Q: What does DFT (r2SCAN) give for t-Hf0.5Zr0.5O2:Ba (P42/nmc) with 6.25% Ba on the cation sublattice and 3.12% charge-compensating V_O on the O sublattice (in-plane cell vectors of the polar phase's (001) plane scaled by +2% biaxial strain, own orientation of lowest energy, one special quasi-random Hf15Zr15Ba2O62 cell) (remark: not checked against measurements; the tetragonal cell is distorted, and is tetragonal only on average)?
A: The computed band gap (counting any defect levels) is 4.47 eV.

Q: What does PBEsol on HSE06 geometries give for substitutional aluminum on the titanium site in anatase titanium dioxide (charge 0, spin 1/2, about Cs symmetry, nucleus: O with 3 Ti at 1.92 to 2.00 Å, 2.72 Å from the atom with the most spin, mean of 2 alike) (remark: a lower, rearranged state exists)?
A: The a_iso(¹⁷O) is -6.60 MHz, the oxygen-17 anisotropic hyperfine constant b, defined by A∥ = a + 2b is -9.46 MHz, the e²qQ/h for ¹⁷O is -1.01 MHz and the net spin within the atom's Voronoi cell is 0.060 electrons.

Task: estimate the rev-vdW-DF2 result for the band of the skeletal bend at C bonded to two C and N (mixed with the skeletal bend at CH bonded to two C; skeletal bend at Hf bonded to N and six O; the 3rd highest in wavenumber of 4 such; one mode per cell) at the reacting site after the step OH* + aniline → NHPh* + H2O on hydroxylated monoclinic HfO2(-111), with 2.3 terminal OH and 2.3 bridging OH per nm² (1.3 nm² cell) (remark: not checked against measurements; the product may have lower forms).
Answer: IR intensity per cell with the field normal to the surface 0.6 km/mol

Q: What does ωB97M-V/SMD//B3LYP-D4 with no outer waters give for aqueous [Ni(N2H4)(H2O)5]²⁺ (octahedral, triplet, ligand bound by 1 amine N; ligand, in any protonation state: hydrazine)?
A: The E(HOMO) is -10.035 eV, the lowest virtual orbital energy εL (possibly a diffuse state) is 0.439 eV, the solvation energy from a continuum solvent model is -874.0 kJ/mol and the dipole moment (origin at the center of mass) is 2.45 D.

Task: estimate the DFT (r2SCAN) result for a Ga atom (bonded to 4 O at 1.81 to 1.93 Å) in amorphous In-Ga-O with In:Ga = 1:1 (non-defective cell, melt-quench realization 3) (remark: such values missed their lab check; a learned potential made the glass).
Answer: ⁷¹Ga NMR quadrupolar coupling parameter C_Q -18.2 MHz and EFG asymmetry parameter η 0.66

Task: estimate the DFT-LDA result for wurtzite AlN co-doped with Zn (4.17% of cation sites) and Si (4.17% of cation sites) (cell relaxed to zero stress, single Al44Zn2Si2N48 SQS, all units switched together via the layered hexagonal phase) (remark: the same calculation in r2SCAN+rVV10 missed its lab check; real films switch at far lower fields).
Answer: ideal coercive field from the steepest point of the switching energy profile, forward 30.1 MV/cm and intrinsic Ec from the steepest slope of the path (backward) 30.4 MV/cm

Task: estimate the r2SCAN+rVV10 result for one Pd atom on free-standing monolayer 1H-WSe2 with a vacancy of one W and all its six Se neighbours (at the transition state for passing through).
Answer: out-of-plane distance from the center plane of the sheet 0.34 Å, q_Bader(Pd) -0.35 e, Hirshfeld spin moment of Pd 0.01 Bohr magnetons, total spin magnetic moment 0 Bohr magnetons, shortest Pd–W distance d_min 2.73 Å and sheet distortion energy (E_dist) 0.26 eV

Task: estimate the PBE0-D3(BJ)//ωB97X-D3(BJ) result for the gas-phase dissociative electron attachment e⁻ + ZrMe3 → ZrMe2⁻ + CH3 (remark: not checked against measurements).
Answer: thermochemical threshold at 0 K 2.53 eV

Q: What does ωB97X-D3(BJ) give for the product complex of the gas-phase protolysis Cu(iPr-amd) + HI → CuI + HiPr-amd (singlet; HiPr-amd: N,N'-diisopropylacetamidine, iPr-amd: N,N'-diisopropylacetamidinate)?
A: The relative entropy at 298 K and 1 bar (vs. separated reactants) is -151.2 J/(mol K) and the Hirshfeld fragment charge (first reactant) is 0.33 e.

Task: estimate the ωB97M-V//ωB97X-D3(BJ) result for the gas-phase dissociation Ta(O)Me3⁺ → TaMe3 + O⁺ (remark: not checked against measurements; a ground state's spin is unsure; spin-contaminated).
Answer: 0 K dissociation energy 12.71 eV

Q: What does r2SCAN+rVV10 give for N2O adsorbed on hydroxylated wurtzite ZnO(10-10), with 3.0 terminal OH, 3.0 bridging OH and 3.0 H2O per nm² (coverage 0.75 per nm², intact)?
A: The closest nonbonded contact between adsorbate N and surface Zn is 3.32 Å, the largest Δr(N–O) upon adsorption is -0.003 Å and the largest adsorption-induced change in N-N bond length is 0.000 Å.

Q: What does TASK on r2SCAN geometries give for InGaZnO4:H (R3m) at a doping concentration of 7.7×10²⁰ cm⁻³ (1.56% of O replaced) (crystal with Ga and Zn in separate layers, periodic array of neutral dopants, site beside 1 Ga and 3 Zn, at the undoped r2SCAN lattice, no spin-orbit coupling) (remark: the same calculation in HSE06 missed its lab check)?
A: The optical effective mass of electrons m*_opt is 0.441 m0 and the unscreened plasma frequency is 1.55 eV.

Task: estimate the DFT (r2SCAN) result for an oxygen monovacancy neighboring a hydrogen interstitial in sapphire (alumina) (charge -3, C1 symmetry, local vibrational mode: the 3rd highest of 3, a bend or wag of H across its bonds to Al and Al).
Answer: fractional contribution of the defect's hydrogen atom to the kinetic energy of the mode 0.87 and polar angle θ of the displacement relative to c (defect H) 89 °

Task: estimate the r2SCAN+rVV10 result for the reaction Si-N + NH3 → Si-NH2 + H-N of one molecule with one Si-N bond in amorphous SiOCN with 11% H (modelled as Si40O40N18C10H14) (at one 1.73 Å bond picked as typical, with the attacked Si bonded to 2 O, 1 N and 1 C, and the leaving N to 3 Si at angles of 116° and 118° to the bond) (remark: barely checked against measurements; the glass is a bond-switching model; probably about 0.2 eV too low, to judge by coupled cluster on molecules; the attacked bond doesn't fully break; a higher saddle may lie on the way).
Answer: relative TS energy ΔETS (w.r.t. the gas-phase reactant and guest-free glass) 2.19 eV and ΔE‡ relative to the molecule's lowest minimum beside the bond 2.82 eV

Q: What does scalar-relativistic LDA give for an isolated pair of neutral As and Sr atoms (lowest electronic state found, relative to the separate atoms) (remark: not checked against measurements)?
A: The potential energy of interaction with the atoms 1.3 Å apart is 45.78 eV, the potential energy of interaction with the atoms 1.4 Å apart is 30.31 eV, the potential energy of interaction with the atoms 1.5 Å apart is 20.05 eV, the potential energy of interaction with the atoms 1.6 Å apart is 13.21 eV, the potential energy of interaction with the atoms 1.8 Å apart is 5.181 eV and the potential energy of interaction with the atoms 2 Å apart is 1.159 eV.

Q: What does RPBE//r2SCAN+rVV10 give for the etch step (*Si)(*SiH)2SiH + HF(g) → (*Si)(*SiH)2SiF + H2(g) (HF replacing H) on (110)-oriented silicon in which every top surface atom carries one H atom (1.25 nm² slab model) (remark: not checked against measurements)?
A: The reactant adsorption energy (negative if bound) is -0.01 eV, the energy of the separated products relative to the separated reactants is -0.85 eV, the reaction energy from separated reactants to adsorbed products is -0.83 eV and the desorption energy of the gas-phase product is -0.02 eV.